Calculated properties

Q: What does CCSD(T)//ωB97X-D3(BJ) give for the gas-phase dissociation VCl3(OEt) → VCl2(OEt) + Cl (remark: not checked against measurements; some of this molecule's thresholds have a large triples correction)?
A: The dissociation energy at 0 K is 3.28 eV.

Q: What does DD-PBE0 on HSE06 geometries give for a Mn-for-B substitution in zinc-blende BN (charge +2, spin 1, about Td symmetry, nucleus: N with 3 B at 1.58 Å and 1 Mn at 1.73 Å, 1.73 Å from the atom with the most spin, mean of 4 alike)?
A: The a_iso(¹⁴N) is -3.46 MHz, the dipolar hyperfine coupling T of ¹⁴N (A∥ = A_iso + 2T) is -2.45 MHz, the quadrupolar coupling constant C_Q for nitrogen-14 is 1.26 MHz and the Voronoi atomic spin population ρ is -0.057 electrons.

Task: estimate the PBEsol ΔSCF on HSE06 geometries result for an added N atom (bonded to 3 Si at 1.70 to 1.93 Å; 0.6 Å into the Si from the interface) at a regular Si-Si bond with added N (charge -1; 1.0 Å into the Si from the interface) in a stack of nitrided SiO2 layer on (001)-oriented Si (remark: atoms' shifts narrowly missed their lab check; one small model of the interface).
Answer: N 1s BE (vs. Si VBM, calibrated to one measured peak) 396.23 eV

Q: What does DFT (r2SCAN) give for a Zn atom (neighbours O at 1.94, 1.98 and 1.99 Å; H at 1.67 Å; nearest metal Zn at 2.98 Å; 1.67 Å from the defect) at an O vacancy holding one H (charge -1; as H on metal; the missing O was bonded to 3 In and 1 Zn; nearest metals In at 2.2 Å, In at 2.2 Å, Zn at 2.3 Å, In at 2.3 Å and In at 3.1 Å) in In-Zn-O in the amorphous phase (In:Zn at. ratio 1:2) (remark: not checked against measurements; a learned potential made the glass; it may ionize in a larger cell; metals trap two of the electrons, and in HSE06 such forms are almost never as stable as charge +1; without the cell's charged background, about 0.2 eV higher per unit of positive charge; with the core hole its sign may differ)?
A: The initial-state contribution to the Zn 1s binding energy shift from the average over Zn atoms in the defect-free film is 0.33 eV and the Zn 1s BE shift (initial state only, same atom, defective minus pristine) is 0.62 eV.

Task: estimate the rev-vdW-DF2 result for the step in which adsorbed cyclo[C(CHCH2)CHCHCHCH] gives up H to the mixed Ni/Si-terminated NiSi(010) surface (axes b < a < c), leaving cyclo[C(CHCH)CHCHCHCH]* (remark: not checked against measurements).
Answer: reaction energy for separately adsorbed reactants and products 0.55 eV

Q: What does DFT (r2SCAN) give for RuSi [#221] (shear plane (123), shear direction [11-1], remaining stresses zero)?
A: The lowest vibrational frequency of a small supercell strained 7% in shear (rigid translations removed, imaginary shown as negative) is 3.20 THz and the lowest vibrational frequency of a small supercell strained 10.5% in shear (rigid translations removed, imaginary shown as negative) is 1.37 THz.

Q: What does ωB97X-D3(BJ) give for the product complex of the gas-phase protolysis Ta((CH3)3CN)(N(CH3)2)3 + (CH3)3CNH2 → Ta((CH3)3CNH)((CH3)3CN)(N(CH3)2)2 + HN(CH3)2 (spin-zero state)?
A: The entropy minus the summed entropies of the isolated reactants, all at 1 bar and 298 K is -194.3 J/(mol K) and the sum of Hirshfeld atomic charges Σq over the fragment from reactant 1 is 0.08 e.

Task: estimate the ωB97X-D3(BJ) result for the reactant complex of the gas-phase oxidative addition Rh(hfac)(CO) + HI → RhH(hfac)I(CO) (singlet; hfac: hexafluoroacetylacetonate).
Answer: entropy minus the summed entropies of the isolated reactants, all at 1 bar and 298 K -142.7 J/(mol K) and sum of Hirshfeld atomic charges Σq over the fragment from reactant 1 -0.25 e

Q: What does RPBE-D3//r2SCAN+rVV10 give for SiH3(NMe2) adsorbed on AlN(0001), with OH on three in four of the top Al atoms and H2O on the rest (adsorbed as the whole molecule, 1.00 per square nanometre) (remark: not checked against measurements; the slab has an unscreened polarization field; the surface is metastable, as it has a lower form; at best metastable, as a reacted form is lower in r2SCAN+rVV10)?
A: The adsorption energy, negative when adsorption is favourable is -0.53 eV.

Task: estimate the HSE06 on r2SCAN geometries result for an In atom (bonded to 6 O; to 5 O without the defect; 3.66 Å from the defect) at an O vacancy (charge 0; the missing O was bonded to 4 Zn; nearest metals Zn at 1.5 Å, Zn at 1.6 Å, Zn at 1.7 Å, Zn at 2.9 Å and Zn at 3.2 Å) in amorphous oxide with a metal composition of In:Ga:Zn = 5:1:6 (remark: such values missed their lab check, which had only other elements; a learned potential made the glass).
Answer: C_Q(¹¹⁵In) 298 MHz

Task: estimate the r2SCAN + harmonic transition-state theory result for B hopping between interstitial positions in MoP [#187] (along [001], the fastest diffusion direction) (remark: not checked against measurements; most of the impurity would be trapped at vacancies, so a measured diffusivity would be lower).
Answer: log₁₀ D (D in m²/s) at 100 °C -17.3, log₁₀ D (D in m²/s) at 400 °C -12.4, log₁₀ D (D in m²/s) at 800 °C -10.1, diffusion activation energy Q (from the slope of the Arrhenius plot at 400 °C) 0.81 eV and log10 D_0 (D_0 in m²/s, T = 400 °C) -6.3

Q: What does BEEF-vdW on rev-vdW-DF2 geometries give for an ordered monolayer of the sulfonic acid C10H5F17O3S (R-SO3H → RSO3* + H*, R = 1H,1H,2H,2H-perfluorodecyl, H* on a surface anion) on bare rutile TiO2(110) (2.09 molecules per nm², 2 per cell) (remark: this kind of calculation missed its lab check; sensitive to the slab's thickness; such changes were mostly too negative)?
A: The work function shift ΔΦ on coating (vacuum-level step, excluding band bending) is 0.00 eV.

Task: estimate the DD-RSH-CAM result for Li on Cd's site in Mg3CdTe4 [P-43m] (an ordered alloy) (remark: spin-orbit coupling matters here, and is left out; a lower state may be missing; this method missed its lab check).
Answer: (+/−) transition level above the valence band 0.57 eV and (+/−) transition level below the conduction band 2.79 eV

Task: estimate the PBEsol ΔSCF on r2SCAN+rVV10 geometries result for a Cl atom (bonded to Si; one of 2 alike) of intact adsorbed SiHCl3 on hydroxylated wurtzite ZnO(0001), with 5.6 bridging OH per nm² (coverage 0.92 per nm²) (remark: not checked against measurements; the slab has an unscreened polarization field; at best metastable, as a reacted form is lower; a bond of the surface opens).
Answer: E_B(Cl 2p3/2) − E_B(Cl 2p3/2, Cl bonded to Si in SiHCl3 gas) -4.02 eV

Q: What does DFT (r2SCAN) give for near-interface O interstitial in the m-HfO2(001)/a-SiO2 stack (depth of 5.5 Å in amorphous SiO2 from interface 1, 1 O neighbor(s) in charge state +2, 2 Si neighbor(s) in charge state -2) (remark: one site in one model; a metastable level in HSE06; includes a wider rearrangement of the stack; not converged with the cell's size; its depth differs with its charge; the same calculation in HSE06 missed its lab check)?
A: The -1/-2 transition energy with respect to the valence-band top of monoclinic HfO2 is 0.11 eV.

Q: What does DFT (r2SCAN) give for Cl on O's site in amorphous InGaZnO4 (cooled at 270 K/ps) (remark: a learned potential made the glass; not checked against measurements; a lower hop is often missed; one hop doesn't show how mobile it is; the sites that gave a value needn't be typical)?
A: The σ_site of the lowest single-jump barrier for Cl migration, charge +1 is 0.69 eV.

Task: estimate the rev-vdW-DF2 result for F out-diffusion at Si-terminated NiSi2(111) (3 F adatoms per cell (5.9 per nm²), the least tightly bound one going from its lowest-energy absorbed state 2.58–5.16 Å deep to the lowest-energy one up to 2.58 Å deep, the rest staying on the surface) (remark: not checked against measurements; a whole plane shifted sideways, so it may depend on the slab's size).
Answer: effective barrier for the overall process, ZPE not included 0.77 eV, ZPE(TS) − ZPE(IS) 0.01 eV and attempt frequency ν_0 (T = 300 °C) 1.8e+12 s⁻¹

Task: estimate the PBEsol on r2SCAN geometries result for an extra Ir atom in amorphous La2Hf2O7 (charge +2, Fermi level at mid-gap, mean over cells' lowest sites) (remark: not checked against measurements; a learned potential made the glass; the glass settled further in some cells).
Answer: E_sol (ref. bulk Ir) 3.16 eV and E_sol (ref. free Ir atom) -5.21 eV

Q: What does HSE06-D3(BJ)//r2SCAN+rVV10 give for the reaction Al* + 3 F* + 2 N2H4(g) → Al vacancy + AlF3(N2H4)2(g) at a top Al atom (originally bonded to 3 O and 3 F) on fluorinated α-phase Al2O3(0001) with 15.3 F per square nanometre (surface unit cell of 1.37 nm²) (remark: not checked against measurements)?
A: The energy change of the overall reaction per etched atom is 1.79 eV.

Task: estimate the DFT (PBEsol) result for the band of the rock of CH3 bonded to C (the 2nd highest in wavenumber of 5 such; 2 modes per cell) at the reacting site after the step O-HfCl3* + tBuOH → O-HfCl2(OtBu)* + HCl (earlier: HfCl4 binds at O-H and loses Cl as HCl) on OH-terminated α-cristobalite SiO2(101) with 4.9 single Si-OH groups per nm² (1.6 nm² supercell) (remark: such values missed their lab check in r2SCAN+rVV10; the product may have lower forms).
Answer: intensity-weighted ⟨ν̃_harm⟩ 1001 1/cm

Task: estimate the hybrid DFT (HSE06) result for La on Hf's site next to Mg on Hf's site in HfO2 [Pca21] (charge 0, spin 1/2, about C1 symmetry, nucleus: Mg with 7 O at 2.00 to 2.46 Å, part of the defect, 2.46 Å from the atom with the most spin) (remark: the electron may be partly the host's own; the isotropic part lacks core polarization).
Answer: ²⁵Mg HFC principal component A_ii (smallest in magnitude) 0.27 MHz, principal value of A(²⁵Mg) with the second-largest magnitude 0.97 MHz and principal value of A(²⁵Mg) with the greatest magnitude 0.99 MHz

Task: estimate the RPBE on r2SCAN+rVV10 geometries result for a shorted capacitor of polar (Pca21) Hf0.5Zr0.5O2 (111) between Rh(111) electrodes (6 cation planes thick, ordered alloy, fcc Rh strained to fit the film, abrupt single-domain model, polarization counted from cubic fluorite, with 1/2 O added for each outermost cation at its top interface, at the bottom electrode) (remark: the same calculation in r2SCAN+rVV10 missed its lab check; includes any change in the interface's bonding).
Answer: Φ_n(P away from electrode) − Φ_n(P toward electrode) -0.02 eV

Task: estimate the HSE06 on r2SCAN geometries result for an extra Ru atom in amorphous Sc2O3 (charge +1, Fermi level at mid-gap, mean over cells' lowest sites) (remark: not checked against measurements; a learned potential made the glass).
Answer: E_sol (ref. free Ru atom) -2.95 eV

Task: estimate the HSE06 + transition-state theory with r2SCAN prefactors result for H_i defect in amorphous In-W-Zn oxide, cation ratio In:W:Zn = 3:1:2 (155-atom supercell, sample 5) (remark: a learned potential made the glass; the activation energy is too high, to judge by measurements on In-Ga-Zn oxides).
Answer: common logarithm of the defect's diffusion coefficient in cm² s⁻¹, charge state +1, 100 °C -17.6, common logarithm of the defect's diffusion coefficient in cm² s⁻¹, charge state +1, 200 °C -14.3, common logarithm of the defect's diffusion coefficient in cm² s⁻¹, charge state +1, 300 °C -12.2 and common logarithm of the defect's diffusion coefficient in cm² s⁻¹, charge state +1, 400 °C -10.7